{"formula": "YCo2Ga2", "sg": "I4/mmm", "xc": "optB86b-vdW", "DOS within ~0.2 eV of EF [states/eV per atom]": 0.563}
{"formula": "Nb5MoSn2", "sg": "P-4m2", "case": "-2% biaxial strain in the (001) plane", "xc": "WC", "DOS within ~0.2 eV of EF [states/eV per atom]": 0.960}